First-principles data

At the HSE06 level, La substituting for Ba in BaGa3Al4 (P4/mmm) (1 in 4) shows a near-Fermi-level density of states (DOS, window half-width ≈ 0.4 eV) of 0.237 states/eV per atom.
At the vdW-DF3-opt2 level, a Mn atom occupying a Mo lattice site (next to 8 Mo) in NbMo3 (Fm-3m) (doped with 4.17% manganese) shows a near-Fermi-level density of states (DOS, window half-width ≈ 0.4 eV) of 0.567 states/eV per atom.
At the HISS level, bcc Cr shows a near-Fermi-level density of states (DOS, window half-width ≈ 0.4 eV) of 0.361 states/eV per atom.
According to vdW-DF3-opt2, Zn substituting for Au in A15 Ta3Au (Pm-3n) (1 in 8) has a near-Fermi-level density of states (DOS, window half-width ≈ 0.4 eV) of 1.050 states/eV per atom.
According to SCAN, ScTiHf2Pd12 (I4/mmm) has a near-Fermi-level density of states (DOS, window half-width ≈ 0.4 eV) of 0.172 states/eV per atom.
At the SOGGA11 level, a neutral vacancy on the B sublattice in YNi5B2 (Immm) (32 atoms/cell) shows a near-Fermi-level density of states (DOS, window half-width ≈ 0.4 eV) of 0.619 states/eV per atom.
According to PBEsol, C substituting for N (site 1 of 4) in Hf3Ti4N7 (R-3m) (14.3% C) has a near-Fermi-level density of states (DOS, window half-width ≈ 0.4 eV) of 0.340 states/eV per atom.
At the vdW-DF3-opt1 level, a Sn atom occupying a Te lattice site (next to 2 Cu and 2 Ge) in Cu2GeTe3 (Cm) (1 in every 15 substituted) shows a near-Fermi-level density of states (DOS, window half-width ≈ 0.4 eV) of 0.277 states/eV per atom.